compound & symmetry & theory & result \\
\hline
monoclinic Y$_2$SnSe$_4$ & No. 12 & MACE-MPA-0 (machine-learned potential) & shear modulus (Hill average) 18.67 GPa; Young's modulus (Hill average) 48.77 GPa; Poisson's ratio (Hill average) 0.306; longitudinal speed of sound in a polycrystal 3.723 km/s; transverse speed of sound in a polycrystal 1.968 km/s; elastic Debye temperature 210.5 K \\
cubic K$_2$NbBiO$_6$ & No. 225 & PET-OMAD-S (machine-learned potential) & shear modulus (Hill average) 91.13 GPa; Young's modulus (Hill average) 224.2 GPa; elastic constant C11 314.5 GPa; elastic constant C12 50.49 GPa; elastic constant C44 70.84 GPa; Poisson's ratio (Hill average) 0.230 \\
rhombohedral SrSnSe$_2$ & No. 166 & PBEsol & shear modulus (Hill average) 27.50 GPa; Young's modulus (Hill average) 69.71 GPa; elastic constant C11 82.49 GPa; elastic constant C12 25.31 GPa; elastic constant C13 39.45 GPa \\
tetragonal CuZn$_2$AlS$_4$ & No. 82 & PET-OMAD-S (machine-learned potential) & shear modulus (Hill average) 33.41 GPa; Young's modulus (Hill average) 88.13 GPa; elastic constant C11 108.0 GPa; elastic constant C12 68.24 GPa; elastic constant C13 67.53 GPa; elastic constant C33 107.6 GPa \\